{"compound": "(110) Zn2SiO4-II surface", "system": "film 5.0 angstroms in thickness", "method": "PBEsol", "specific surface energy [J/m^2]": 0.82}
{"compound": "(010) In2AlAsSb2 surface", "space_group": "Imm2", "system": "film 6.6 angstroms in thickness", "method": "LDA", "specific surface energy [J/m^2]": 0.62}
{"compound": "(10-10) CoAg surface", "space_group": "R-3m", "system": "film 6.3 angstroms in thickness", "method": "r2SCAN", "remark": "doubtful: it includes the strain energy of another functional's geometry", "specific surface energy [J/m^2]": 1.13}
{"compound": "(010) Na2CdCl4 surface", "space_group": "Pbam", "system": "film 11.8 angstroms in thickness", "method": "BLYP", "specific surface energy [J/m^2]": 0.15}
{"compound": "alpha-cristobalite SiO2", "space_group": "P43212", "system": "(100) surface, 7.6 Å film", "method": "MACE-MPA-0+D3(BJ) (machine-learned potential)", "specific surface energy [J/m^2]": 0.77, "experiment": "SiO2 (phase not stated): mean surface energy = 0.287 J/m²"}
{"compound": "(100) Mg3H2Cl4 surface", "space_group": "I4/mmm", "system": "film 14.6 angstroms in thickness", "method": "PET-OMat-S (machine-learned potential)", "specific surface energy [J/m^2]": 0.12}
{"compound": "(11-20) CdZn2SSe2 surface", "space_group": "P3m1", "system": "film 10.1 angstroms in thickness", "method": "SevenNet-l3i5 (machine-learned potential)", "specific surface energy [J/m^2]": 0.35}
{"compound": "(001) NaCl-type AgCl surface", "system": "film 10.9 angstroms in thickness", "method": "PET-MAD-S 1.6+D3(BJ) (machine-learned potential)", "specific surface energy [J/m^2]": 0.36}
{"compound": "TaWMo", "space_group": "Fmm2", "system": "(100) surface, 4.8 Å film", "method": "PBEsol", "specific surface energy [J/m^2]": 3.78}
{"compound": "(010) HfTi2NbN4 surface", "space_group": "C2/m", "system": "film 4.6 angstroms in thickness", "method": "PBEsol", "specific surface energy [J/m^2]": 2.97}
{"compound": "(001) rutile-type CrO2 surface", "system": "film 5.8 angstroms in thickness", "method": "PBEsol", "specific surface energy [J/m^2]": 1.42}
{"compound": "(010) orthorhombic CaF2 surface", "system": "film 5.3 angstroms in thickness", "method": "PBE", "remark": "doubtful: it includes the strain energy of another functional's geometry", "specific surface energy [J/m^2]": 0.51, "experiment": "CaF2 (Fm-3m): surface energy = 0.45 J/m² (298 K)"}